Computed values

Sr2Au3Zn4Bi (P-4m2) / r²SCAN / n(Au 5d) per atom summed over filled states 9.8 / occupied Au 5d band center relative to the Fermi level -4.82 eV / n(Zn 3d) per atom summed over filled states 10 / occupied Zn 3d band center relative to the Fermi level -7.60 eV / n(Bi 6s) per atom summed over filled states 1.9 / occupied Bi 6s band center relative to the Fermi level -11.39 eV
MnPd2 (Pnma) / r²SCAN / B0 154 GPa
CaPbSn2S4 (P2/m) / r²SCAN+rVV10 / hole effective mass along a direction 6° from [101] 0.078 m0 / mh* perpendicular to that direction 0.093 m0
Y2Ru2Si2B (C2/m) / r²SCAN / ε1 at 633 nm 8.1 / imaginary part of the dielectric function at 633 nm 13
Mn3Pt (I4/mmm) / r²SCAN / spectral reflectance R(λ) at 450 nm 48 % / spectral reflectance R(λ) at 550 nm 48 % / spectral reflectance R(λ) at 633 nm 48 % / spectral reflectance R(λ) at 650 nm 48 %
La2Pt6Sn (C2/m) / r²SCAN / DOS at EF 0.41 per eV per atom
CsKSn2Sb2 (P3m1) / r²SCAN+rVV10 / minimum tin–antimony bond distance d_min 2.91 angstrom / minimum potassium–antimony bond distance d_min 3.53 angstrom / minimum cesium–antimony bond distance d_min 3.77 angstrom
LiTaN2 (C2/c) / r²SCAN / heat of formation -1.27 eV atom⁻¹
SrAuIn (P-62m) / r²SCAN / minimum gold–indium bond distance d_min 2.91 angstrom / minimum strontium–gold bond distance d_min 3.24 angstrom
C5H5NO3S (P2_1/c) / r²SCAN+rVV10 / main component Vzz of the EFG tensor at N 1.90 ×10²¹ V/m² / N quadrupolar asymmetry parameter ηQ 0.46 / magnitude of CQ(N) 0.941 MHz / highest NQR transition frequency for N 0.813 MHz / main component Vzz of the EFG tensor at S 1.14 ×10²¹ V/m² / S quadrupolar asymmetry parameter ηQ 0.96
Ce2Pd3Ge5 (Ibam) / r²SCAN / cerium 5d density of states at the Fermi energy per eV per cerium atom 0.33 / cerium 4f density of states at the Fermi energy per eV per cerium atom 0.56 / palladium 4d density of states at the Fermi energy per eV per palladium atom 0.23 / germanium 4s density of states at the Fermi energy per eV per germanium atom 0.059 / germanium 4p density of states at the Fermi energy per eV per germanium atom 0.25
LiMnFeF6 (P321) / r²SCAN+U / average Bader volume of Li 2.8 Å^3 / average Bader volume of Mn 9.8 Å^3 / average Bader volume of Fe 7.3 Å^3 / average Bader volume of F 13.5 Å^3